Calculated properties

Compound	Space group	Case	Method	Remark	Formation energy per atom [eV atom⁻¹]	observed
cadmium nitride	C2/m	-	DFT (PBEsol)	-	0.54	Cd3N2 (Sc2O3 type, Ia-3): formation enthalpy 38.6 kcal/mol (298 K)
ZnAgMg	P6̄m2	-	WC	-	-0.12	-
Th₂N₂Se	P3̄m1	-	DFT (PBEsol)	-	-2.02	-
RhLaTe	F4̄3m	-	DFT (LDA)	-	-1.13	-
K2CN2	C2/m	-	hybrid DFT (HSE06)	-	-0.50	-
La2Cr2O3S2	I4/mmm	-	hybrid DFT (HSE06)	not the ground state	-2.46	-
BaSr₄O₅	I4/mmm	-	DFT (PBEsol)	-	-2.74	-
AlCdCuS₃	Cm	-	SCAN	doubtful: it includes the strain energy of another functional's geometry	-0.89	-
AlPd₃	I4/mmm	-	SCAN	doubtful: it includes the strain energy of another functional's geometry	-0.67	-
Ga₂InBAs₄	R3m	-	r2SCAN+D3(BJ)+SOC	doubtful: it includes the strain energy of another functional's geometry	-0.13	-
AgInS2	R3m	-	DFT (PBEsol)	-	-0.36	-
InTi₆Si	P6̄m2	-	hybrid DFT (HSE06)	-	-0.29	-
Sc₃GeTe₂	P3̄m1	-	hybrid DFT (HSE06)	doubtful: it includes the strain energy of another functional's geometry	-1.22	-
AgAuGa2Se4	P2/m	-	DFT (PBEsol)	-	-0.31	-
CoMg	Pm-3m	-	MACE-MPA-0 (machine-learned potential)	-	0.22	-
AgSbF4	P4/mmm	-	DFT (PBEsol)	-	-1.81	-
PbV₅	Cmmm	-	DFT (r2SCAN)	-	0.12	-
Ni₂LuYSb₂	P4̄m2	superlattice with 1/1 periodicity	DFT (LDA)	-	-0.97	-
ZnRhMg	Pm	-	AM05	doubtful: it includes the strain energy of another functional's geometry	-0.35	-
BeNaAs	P6₃/mmc	-	r2SCAN+D4	-	-0.53	-
Cs2LaBiTe4	P2/m	-	vdW-DF-cx	-	-1.15	-
tetragonal Heusler FeRh₂Sb	-	-	DFT (LDA)	doubtful: it includes the strain energy of another functional's geometry	-0.15	-
In₄P₂AsSb	P3m1	-	r2SCAN+D3(BJ)	doubtful: it includes the strain energy of another functional's geometry	-0.29	-
SnAlPt₅	P4/mmm	-	r2SCAN+SOC	-	-0.53	-